First-principles data

AlN (space group P63mc), ordered alloy with Zn on 1 of 8 Al sites, wurtzite structure, neutral Al7ZnN8 cell of symmetry P3m1, in shear on (10-10) along [-12-10], other stresses relaxed
functional: DFT-r2SCAN
strain perpendicular to the slip plane at a shear strain of 21%: 2.5 %
strain perpendicular to the slip plane at a shear strain of 23.3%: 2.9 %
strain perpendicular to the slip plane at a shear strain of 24.5%: 3.0 %
strain perpendicular to the slip plane at a shear strain of 26.2%: 3.3 %
strain perpendicular to the slip plane at a shear strain of 28%: 3.4 %

cubic Ir (space group Fm-3m, no. 225), in biaxial tension in (110), equal strains in the plane, free along its normal
functional: DFT-r2SCAN
remark: past the first instability in r2SCAN
εzz at εxx = εyy = 8%: -3.4 %
εzz at εxx = εyy = 10%: -4.0 %
εzz at εxx = εyy = 12%: -4.7 %
εzz at εxx = εyy = 14%: -5.6 %
εzz at εxx = εyy = 16%: -6.5 %
εzz at εxx = εyy = 18%: -7.6 %

cubic Si (space group Fd-3m, no. 227), in shear on (111) along [11-2], other stresses relaxed
functional: DFT-r2SCAN
strain perpendicular to the slip plane at a shear strain of 1.4%: 0.0 %
strain perpendicular to the slip plane at a shear strain of 3.5%: 0.0 %
strain perpendicular to the slip plane at a shear strain of 7%: 0.1 %
strain perpendicular to the slip plane at a shear strain of 10.5%: 0.1 %
strain perpendicular to the slip plane at a shear strain of 14%: 0.2 %
strain perpendicular to the slip plane at a shear strain of 17.5%: 0.1 %

rhombohedral Al2O3 (space group R-3c, no. 167), corundum-type structure, in biaxial tension in (0001), equal strains in the plane, free along its normal
functional: DFT-r2SCAN
remark: past the first instability in r2SCAN
εzz at εxx = εyy = 21%: -5.9 %
εzz at εxx = εyy = 22%: -6.0 %

cubic NiAl (space group Pm-3m, no. 221), under a constant hydrostatic pressure of 8 GPa, in shear on (110) along [001], other stresses relaxed, stress and strain counted from the hydrostatic state
functional: DFT-r2SCAN
strain perpendicular to the slip plane at a shear strain of 1.4%: 0.0 %
strain perpendicular to the slip plane at a shear strain of 3.5%: 0.2 %
strain perpendicular to the slip plane at a shear strain of 7%: 0.9 %
strain perpendicular to the slip plane at a shear strain of 10.5%: 1.9 %
strain perpendicular to the slip plane at a shear strain of 14%: 3.2 %
strain perpendicular to the slip plane at a shear strain of 17.5%: 4.7 %

Pt (space group Fm-3m), in shear on (001) along [110], other stresses relaxed
functional: DFT-r2SCAN
remark: a lower, probably false magnetic state was set aside
strain perpendicular to the slip plane at a shear strain of 1.4%: 0.1 %
strain perpendicular to the slip plane at a shear strain of 3.5%: 0.5 %

GaN (space group P63mc), ordered alloy with Al on 1 of 2 Ga sites, wurtzite structure, neutral GaAlN2 cell of symmetry P3m1, Al fills whole (0001) planes, in shear on (10-10) along [-12-10], other stresses relaxed
functional: DFT-r2SCAN
strain perpendicular to the slip plane at a shear strain of 21%: 2.7 %
strain perpendicular to the slip plane at a shear strain of 24.5%: 3.2 %
strain perpendicular to the slip plane at a shear strain of 28%: 3.7 %
strain perpendicular to the slip plane at a shear strain of 31.5%: 4.1 %

SiC (space group P63mc), 4H polytype, in shear on (10-10) along [-12-10], other stresses relaxed
functional: DFT-r2SCAN
strain perpendicular to the slip plane at a shear strain of 21%: 2.8 %
strain perpendicular to the slip plane at a shear strain of 24.5%: 3.6 %
strain perpendicular to the slip plane at a shear strain of 28%: 4.2 %
strain perpendicular to the slip plane at a shear strain of 31.5%: 4.8 %
strain perpendicular to the slip plane at a shear strain of 35%: 5.1 %

trigonal SiO2 (space group P3121, no. 152), α-quartz structure, in biaxial tension in (0001), equal strains in the plane, free along its normal
functional: DFT-r2SCAN
εzz at εxx = εyy = 0.8%: -0.2 %
εzz at εxx = εyy = 2%: -0.5 %
εzz at εxx = εyy = 4%: -0.8 %
εzz at εxx = εyy = 5%: -0.9 %
εzz at εxx = εyy = 5.5%: -1.0 %
εzz at εxx = εyy = 6%: -1.4 %

CoSi2 (space group Fm-3m), fluorite-type structure, under a constant hydrostatic pressure of 8 GPa, in shear on (001) along [110], other stresses relaxed, stress and strain counted from the hydrostatic state
functional: DFT-r2SCAN
remark: past the first instability in r2SCAN
strain perpendicular to the slip plane at a shear strain of 28%: -2.0 %
strain perpendicular to the slip plane at a shear strain of 31.5%: -1.5 %
strain perpendicular to the slip plane at a shear strain of 35%: -0.8 %
strain perpendicular to the slip plane at a shear strain of 38.5%: -0.4 %
strain perpendicular to the slip plane at a shear strain of 42%: -0.5 %

rhombohedral LiTaO3 (space group R3c, no. 161), LiNbO3-type structure, in shear on (01-12) along [0-111], other stresses relaxed
functional: DFT-r2SCAN
strain perpendicular to the slip plane at a shear strain of 19.2%: 4.8 %
strain perpendicular to the slip plane at a shear strain of 21%: 10.8 %

cubic RuAl (space group Pm-3m, no. 221), in shear on (112) along [11-1], other stresses relaxed
functional: DFT-r2SCAN
remark: run without spin, though a magnetic state lies lower at the highest stress; past the first instability in r2SCAN
strain perpendicular to the slip plane at a shear strain of 21%: 3.0 %
strain perpendicular to the slip plane at a shear strain of 24.5%: 4.6 %
strain perpendicular to the slip plane at a shear strain of 26.5%: 5.6 %
strain perpendicular to the slip plane at a shear strain of 28%: 6.5 %
strain perpendicular to the slip plane at a shear strain of 31.5%: 8.5 %

InP (space group F-43m), in biaxial tension in (111), equal strains in the plane, free along its normal
functional: DFT-r2SCAN
εzz at εxx = εyy = 24%: -9.4 %
εzz at εxx = εyy = 26%: -9.9 %

cubic Ag (space group Fm-3m, no. 225), in shear on (110) along [1-10], other stresses relaxed
functional: DFT-r2SCAN
strain perpendicular to the slip plane at a shear strain of 1.4%: 0.0 %
strain perpendicular to the slip plane at a shear strain of 3.5%: -0.2 %
strain perpendicular to the slip plane at a shear strain of 7%: -0.6 %
strain perpendicular to the slip plane at a shear strain of 10.5%: -1.1 %
strain perpendicular to the slip plane at a shear strain of 12.2%: -1.5 %
strain perpendicular to the slip plane at a shear strain of 14%: -1.9 %

hexagonal ZrB2 (space group P6/mmm, no. 191), AlB2-type structure, in shear on (11-20) along [0001], other stresses relaxed
functional: DFT-r2SCAN
remark: past the first instability in r2SCAN
strain perpendicular to the slip plane at a shear strain of 24.5%: 5.3 %
strain perpendicular to the slip plane at a shear strain of 28%: 7.1 %
strain perpendicular to the slip plane at a shear strain of 31.5%: 9.3 %
strain perpendicular to the slip plane at a shear strain of 35%: 11.9 %

cubic C (space group Fd-3m, no. 227), in biaxial tension in (111), equal strains in the plane, free along its normal
functional: DFT-r2SCAN
εzz at εxx = εyy = 0.8%: -0.1 %
εzz at εxx = εyy = 2%: -0.2 %
εzz at εxx = εyy = 4%: -0.3 %
εzz at εxx = εyy = 6%: -0.5 %
εzz at εxx = εyy = 8%: -0.6 %
εzz at εxx = εyy = 10%: -0.8 %